DFT results

We ran ωB97M-V/SMD//B3LYP-D4 on the third transition state for Si–N bond cleavage by aqueous H2PO4⁻ in the silicon nitride cluster model Si(NH2)(OH)2-NH2 (3 further explicit waters, etchant at 1 mol/L, associative path; at this point: Si-N breaks) and found that its Wiberg bond index of the Si–N bond to the leaving group is 0.13, its central Si atomic charge (IAO) is 1.87 e and its IAO charge q(N) of the leaving atom is -0.84 e.
We ran ωB97M-V/SMD//B3LYP-D4 on the first transition state in the aqueous cleavage of the Si-N bond of Si(NH2)(OH)2-NHSiH3 (a cluster model of silicon nitride) by OH⁻ with N(CH3)4⁺ (3 further explicit waters, etchant at 1 mol/L, its parts already together, associative path; at this point: Si-O forms and H transfer) and found that its Wiberg bond index of the Si–N bond to the leaving group is 0.75, its central Si atomic charge (IAO) is 1.82 e, its IAO charge q(N) of the leaving atom is -1.19 e and its Wiberg bond index of the forming Si–O bond is 0.15.
When the first transition state in the aqueous cleavage of the Si-N bond of Si(NH2)2(OH)-N(SiH3)2 (a cluster model of silicon nitride) by two HF (3 further explicit waters, etchant at 1 mol/L, its parts already together, associative path; at this point: Si-F forms and H transfer) is calculated with ωB97M-V/SMD//B3LYP-D4, the Wiberg bond index of the Si–N bond to the leaving group is 0.75, the central Si atomic charge (IAO) is 1.79 e, the IAO charge q(N) of the leaving atom is -1.33 e and the Wiberg bond index of the forming Si–F bond is 0.16.
We ran ωB97M-V/SMD//B3LYP-D4 on the fourth transition state in the aqueous cleavage of the Si-N bond of Si(NH2)F2-NHSiH3 (a cluster model of silicon nitride) by HF2⁻ with NH4⁺ (3 further explicit waters, etchant at 1 mol/L, its parts already together, associative path; at this point: 2 H transfers) and found that its Wiberg bond index of the Si–N bond to the leaving group is 0.55, its central Si atomic charge (IAO) is 1.89 e and its IAO charge q(N) of the leaving atom is -1.07 e.
When TS2 for aqueous Si–N hydrolysis of Si(NH2)3-N(CH3)SiH3 (SiCN cluster model) by H2O (3 further explicit waters, in pure water, associative path; at this point: H transfer) is calculated with ωB97M-V/SMD//B3LYP-D4, the Wiberg bond index of the Si–N bond to the leaving group is 0.69 and the IAO charge q(N) of the leaving atom is -1.02 e.
We ran ωB97M-V/SMD//B3LYP-D4 on the first intermediate in the aqueous cleavage of the Si-N bond of Si(NH2)2(OH)-NHSiH3 (a cluster model of silicon nitride) by HF2⁻ (6 further explicit waters, etchant at 1 mol/L, associative path; at this point: adduct) and found that its Wiberg bond index of the Si–N bond to the leaving group is 0.75, its central Si atomic charge (IAO) is 1.80 e, its IAO charge q(N) of the leaving atom is -1.18 e and its Wiberg bond order of the new Si–F bond is 0.47.
When the fifth transition state in the aqueous cleavage of the Si-N bond of Si(NH2)2(OH)-NH2 (a cluster model of silicon nitride) by HF with HCl (3 further explicit waters, etchant at 1 mol/L, its parts already together, associative path; at this point: Si-N breaks) is calculated with ωB97M-V/SMD//B3LYP-D4, the Wiberg bond index of the Si–N bond to the leaving group is 0.11, the central Si atomic charge (IAO) is 1.88 e and the IAO charge q(N) of the leaving atom is -0.85 e.